KBr (100) on Rb₂CaH₄ (001)
functional: r2SCAN+rVV10
work of interfacial separation: 0.362 J/m2
minimum atom–atom distance between film and substrate: 2.93 angstrom
potential step due to the interface dipole: 0.895 eV

TiSb₂ (110) on monoclinic ZrO₂ (110)
functional: r2SCAN+rVV10
remark: this method failed a lab check: work of separation
work of interfacial separation: 0.963 J/m2

SrHfO₃ (001) on AlAs (110)
functional: r2SCAN+rVV10
work of interfacial separation: 1.86 J/m2
minimum atom–atom distance between film and substrate: 1.78 angstrom
potential step due to the interface dipole: -1.62 eV

R-3m Bi4Se3(0001) on P42/mnm SnO2(101), fit 2
functional: r2SCAN+rVV10
remark: this method failed a lab check: work of separation
work of interfacial separation: 0.651 J/m2

F-43m GaAs(110) on Pnnm OsAs2(010)
functional: r2SCAN+rVV10
work of interfacial separation: 1.62 J/m2
minimum atom–atom distance between film and substrate: 2.46 angstrom
potential step due to the interface dipole: -0.0647 eV

ZrRu (110) on CaO (100)
functional: r2SCAN+rVV10
remark: this method failed a lab check: work of separation
work of interfacial separation: 1.07 J/m2

NaBr (100) on ScNiSb (110)
functional: r2SCAN+rVV10
work of interfacial separation: 0.496 J/m2
minimum atom–atom distance between film and substrate: 2.58 angstrom
potential step due to the interface dipole: -2.02 eV

InSe (0001) [P6₃/mmc] on As₂Te₃ (100)
functional: r2SCAN+rVV10
work of interfacial separation: 0.180 J/m2
minimum atom–atom distance between film and substrate: 3.54 angstrom
potential step due to the interface dipole: 0.0494 eV